SnPdNi2 [Cmcm] | hybrid DFT (HSE06) | computed bandgap 0.0 eV
Cd8S6SeTe [R3m], -2% uniaxial strain along [0001] | DFT (r2SCAN) | lattice parameter along the a axis 4.262 Å | unit-cell parameter c 81.48 Å | volumetric mass density 5.045 g cm⁻³ | average nearest-neighbor distance 2.562 Å | distance from selenium to the closest atom in its first coordination shell 2.619 Å | first-shell Se bond distance (max.) 2.623 Å
In6N3PAs2 [P31m] | PET-OMAD-S (machine-learned potential) | E_form 0.1 eV per atom
CuRhTi [I4mm] | DFT-PBEsol | density of states within about 0.2 eV of the Fermi energy 0.508 states/eV per atom | average band velocity magnitude at E_F 2.801 10⁵ m/s | direction-averaged Drude plasma frequency 3.182 eV | ab-plane unscreened plasma frequency 3.196 eV | Drude plasma energy ħω_p along the c axis 3.155 eV | ρ × λ (directional average) 19.78 10⁻¹⁶ Ω m²
Bi2ZnSr2 [Cmc2_1] | DFT-PBEsol | max. Γ phonon freq. (computed cell) 152.0 cm^-1
L10 PtCo, -1% uniaxial strain parallel to [001] | DFT-PBEsol (remark: without LO-TO splitting) | highest phonon wavenumber at q = 0 (without LO–TO splitting) 228 cm^-1
GaZn2AgSe4 [I-42m], +2.4% uniaxial strain parallel to [110] | PET-OMat-S+D3(BJ) (machine-learned potential) | atomic volume 24 Å^3/atom
YCuZn4 [R3m] | SevenNet-l3i5 (machine-learned potential) | atomic volume 17 Å^3/atom
PtTi2S4Se2 [P3m1] | DFT (LDA) (remark: doubtful: it includes the strain energy of another functional's geometry) | E_form -1.0 eV per atom
Sn2Si3 [Imm2] | DFT-PBEsol | lowest zone-centre optic mode frequency (negative when imaginary) 37.00 cm^-1
GaZr4O2S [P-6m2], at the lattice parameters of Zr4GaN2S | DFT-PBEsol | density of states within about 0.2 eV of the Fermi energy 0.841 states/eV per atom
Sn4Zn2S3Se3 [P3m1] | HISS | atomic volume 31 Å^3/atom
SrCdICl3 [R3m] | optB88-vdW (remark: without LO-TO splitting) | highest phonon wavenumber at q = 0 (without LO–TO splitting) 217 cm^-1
Sn2MgS2Se [I4/mmm] | MGGAC | hole effective mass (harmonic mean over directions) 0.227 m_e | median ħω of optical transitions 3.548 eV
KLaGe2O6 [Imm2] | r²SCAN+D3(BJ) (remark: doubtful) | hole effective mass (harmonic mean over directions) 1.106 m_e
In4GeP2S [I-42m] | PET-MAD-S 1.6 (machine-learned potential) (remark: without LO-TO splitting) | highest phonon wavenumber at q = 0 (without LO–TO splitting) 308 cm^-1